Calculated properties

Crystal	Symmetry	Case	Method	Remark	Result
carbon	Fd-3m	substitutional vanadium, -1 charge state with 2 unpaired e⁻	DFT (r2SCAN)	-	V–C distance to the 4 nearest C neighbors 1.82 angstrom; V–C bond-stretching force constant (4 nearest C neighbours) 28.5 eV/Å²
quartz (silica)	P3221	P_Si–v_O complex, charge 0, spin 1/2, about C1 symmetry, nucleus: O with 2 Si at 1.61 to 1.64 Å, 1.64 Å from the atom with the most spin, the higher in isotropic coupling's size of 2 such	PBEsol on HSE06 geometries	-	¹⁷O Fermi contact term -47.2 MHz; anisotropic ¹⁷O hyperfine coupling constant b (A∥ = a + 2b) -12.3 MHz; ¹⁷O quadrupole coupling constant -4.35 MHz; spin density integrated over the atom's Voronoi cell 0.078 electrons
am-InGaZnO4	-	O atom (bonded to 3 Ga; to 1 In and 2 Ga without the defect; 3.24 Å from the defect) at interstitial H (charge -1; as a hydroxyl; nearest metals In at 2.6 Å, Zn at 2.6 Å, Ga at 2.7 Å, Ga at 2.8 Å and In at 3.0 Å)	LAK on r2SCAN geometries	such values missed their lab check; a learned potential made the glass; metals trap two of the electrons, and in HSE06 such forms are almost never as stable as charge +1; includes a lasting rearrangement of the glass	¹⁷O quadrupolar coupling constant C_Q 4.87 MHz
Ru interstitial in hydrogenated amorphous silicon (a-Si:H, 10 at.% H)	-	net charge +1, mean of per-cell minimum-energy sites	DFT (r2SCAN)	this method missed its lab check; a learned potential made the glass; an electronic state is unsure; charge or spin leaves the guest in some cells	distance between Ru and the closest atom 2.10 angstrom